First-principles data

Cl_O in a-InGaZnO4 (cooling rate 270 K/ps) (at an O site originally bonded to Ga at 1.87 Å, Zn at 2.03 Å, Zn at 2.05 Å, In at 2.26 Å, Fermi level at the conduction band minimum, against ½Cl2 and ½O2) was studied in HSE06 (remark: a learned potential made the glass; not checked against measurements; one site in one model; includes a lasting rearrangement of the glass), where its formation energy in charge state +1 equals 1.76 eV. Within optB88-vdW//rev-vdW-DF2, CHCCHC adsorbed on the Ru(0001) surface (remark: the same calculation in rev-vdW-DF2 missed its lab check) is found to have a formation energy relative to CH4(g) and H2(g) of 3.87 eV. CH3CH2O adsorbed on the Mo(110) surface was studied in optB88-vdW//rev-vdW-DF2 (remark: the same calculation in rev-vdW-DF2 missed its lab check), where its formation energy E_f with respect to gaseous CH4, H2O and H2 equals -0.27 eV. Within r²SCAN+rVV10//rev-vdW-DF2, F-precovered Ir(111) (11.6 F per nm²) with adsorbed COOH (1.03 nm² cell) (remark: the same calculation in rev-vdW-DF2 missed its lab check on clean surfaces) is found to have a formation energy E_f with respect to gaseous H2O, CH4 and H2 of 0.41 eV and an adsorption energy difference from the bare surface (positive if weaker) of -0.63 eV. COOH on CH2CHCH2/Rh(111) at a precoverage of 3.0 CH2CHCH2/nm² (1.01 nm² cell) was studied in optB88-vdW//rev-vdW-DF2 (remark: the same calculation in rev-vdW-DF2 missed its lab check on clean surfaces), where its formation energy E_f with respect to gaseous H2O, CH4 and H2 equals 1.05 eV and its adsorption energy difference from the bare surface (positive if weaker) equals -0.04 eV. surface-bound CH2CNCH2 on aluminum-terminated RuAl(100) was studied in RPBE//rev-vdW-DF2 (remark: the same calculation in rev-vdW-DF2 missed its lab check), where its formation energy E_f with respect to gaseous CH4, NH3 and H2 equals 4.20 eV.